First-principles data

[r2SCAN with HSE06's shift] glassy Si0.57B0.33P0.1O1.885 (remark: a learned potential made the glass): computed Tauc gap = 8.11 eV, index of refraction at 633 nm = 1.448